Simulation summary

Q: What does MS-B86bl give for Y2ZrN3 [P-3m1]?
A: The density of electronic states g(E) within roughly 0.2 eV on either side of the Fermi level is 0.185 states/eV per atom.

Q: What does DFT-r2SCAN give for MgLa2Y [P4mm]?
A: The density of electronic states g(E) within roughly 0.2 eV on either side of the Fermi level is 1.257 states/eV per atom and the average Fermi velocity is 2.905 10⁵ m/s.

Q: What does rev-vdW-DF2 give for Ru5Ni [P-6m2] (same cell size and shape as Ru5Pt)?
A: The density of electronic states g(E) within roughly 0.2 eV on either side of the Fermi level is 1.090 states/eV per atom.

Task: estimate the DFT (LDA) result for alpha-ThSi2-type LaGe2 (uniaxial [001] strain of +1%) (remark: doubtful).
Answer: density of electronic states g(E) within roughly 0.2 eV on either side of the Fermi level 0.391 states/eV per atom

Task: estimate the DFT-PBEsol result for CuPtF6 [R-3] (uniaxial [0001] strain of -1%).
Answer: density of electronic states g(E) within roughly 0.2 eV on either side of the Fermi level 0.684 states/eV per atom, spin polarisation near the Fermi level -99.87 %, maximum atom-resolved spin moment 0.661 Bohr magnetons, energy relative to the unstrained structure 0.214 meV/atom and uniaxial tensile stress (negative in compression) -0.478 GPa

Task: estimate the vdW-DF2 result for Sr2PdAl [R3m].
Answer: density of electronic states g(E) within roughly 0.2 eV on either side of the Fermi level 0.835 states/eV per atom and average Fermi velocity 3.931 10⁵ m/s

Task: estimate the optB88-vdW result for Rh [P63/mmc] ((0001) in-plane biaxial strain of +1%).
Answer: density of electronic states g(E) within roughly 0.2 eV on either side of the Fermi level 1.492 states/eV per atom and average Fermi velocity 4.110 10⁵ m/s

Task: estimate the DFT-PBEsol result for Au2Ag2SnSb [R3m].
Answer: density of electronic states g(E) within roughly 0.2 eV on either side of the Fermi level 0.315 states/eV per atom, VRH shear modulus G 7.99 GPa, E_VRH 23.26 GPa, elastic stiffness constant C11 90.05 GPa, elastic stiffness constant C12 79.07 GPa and elastic stiffness constant C13 85.29 GPa

Task: estimate the r2SCAN+SOC result for Ag2CuAl [P4mm].
Answer: density of electronic states g(E) within roughly 0.2 eV on either side of the Fermi level 0.239 states/eV per atom and average Fermi velocity 9.816 10⁵ m/s

Task: estimate the AM05 result for Ru3PtGeSi3 [P4mm].
Answer: density of electronic states g(E) within roughly 0.2 eV on either side of the Fermi level 0.417 states/eV per atom

Task: estimate the DFT (LDA) result for InGa2Te2 [R3m].
Answer: density of electronic states g(E) within roughly 0.2 eV on either side of the Fermi level 0.322 states/eV per atom

Task: estimate the TM result for Ti3NbCN3 [Pmm2] (on the lattice of Ti3VCN3).
Answer: density of electronic states g(E) within roughly 0.2 eV on either side of the Fermi level 0.358 states/eV per atom